solid Re(C9H18N)O3 (C9H18N has SMILES CC1(C)CCCC(C)(C)[N-]1), crystalline molecular solid, Pnma symmetry, primitive-cell Z = 4 | r2SCAN-D4//rev-vdW-DF2 (remark: the same calculation in rev-vdW-DF2 missed its lab check on differences between like compounds; melting and decomposition are ignored; this method overstates metal-organics' vapor pressures, on average over tenfold) | log10 of the vapor pressure in Pa (25 °C) -1.5 | log10 of the vapor pressure in Pa (75 °C) 1.0 | log10 of the vapor pressure in Pa (125 °C) 2.9 | log10 of the vapor pressure in Pa (175 °C) 4.3 | sublimation temperature at a vapor pressure of 1 Torr 377 K
solid Tl(diglyme)(hfac), crystalline molecular solid, Pnma symmetry, primitive-cell Z = 4 | r2SCAN-D4//rev-vdW-DF2 (remark: the same calculation in rev-vdW-DF2 missed its lab check on differences between like compounds; melting and decomposition are ignored; this method overstates metal-organics' vapor pressures, on average over tenfold; a very soft mode may overstate the entropy and pressure) | log10 of the vapor pressure in Pa (25 °C) -2.9 | log10 of the vapor pressure in Pa (75 °C) 0.1 | log10 of the vapor pressure in Pa (125 °C) 2.2 | log10 of the vapor pressure in Pa (175 °C) 3.9 | sublimation temperature at a vapor pressure of 1 Torr 396 K
solid Re(C5H4I)(CO)3 (C5H4I has SMILES Ic1cc[cH-]c1), crystallizing as discrete molecules in P212121, with Z = 4 for the primitive cell | rev-vdW-DF2 (remark: this method missed its lab check on differences between like compounds; melting and decomposition are ignored; this method overstates metal-organics' vapor pressures, on average over tenfold; a very soft mode may overstate the entropy and pressure; this functional's sublimation energies depend on the pseudopotentials) | log10 of the vapor pressure in Pa (25 °C) -0.6 | log10 of the vapor pressure in Pa (75 °C) 1.8 | log10 of the vapor pressure in Pa (125 °C) 3.5 | sublimation temperature at a vapor pressure of 1 Torr 357 K
solid Er2(OtBu)2(C5H5)4, molecular crystal, sp. gr. P21/c, Z(primitive) = 2 | r2SCAN+rVV10//rev-vdW-DF2 (remark: the same calculation in rev-vdW-DF2 missed its lab check on differences between like compounds; melting and decomposition are ignored; a very soft mode may overstate the entropy and pressure) | log10 of the vapor pressure in Pa (25 °C) -13.1 | log10 of the vapor pressure in Pa (225 °C) -0.3 | log10 of the vapor pressure in Pa (275 °C) 1.4 | log10 of the vapor pressure in Pa (325 °C) 2.8 | sublimation temperature at a vapor pressure of 1 Torr 572 K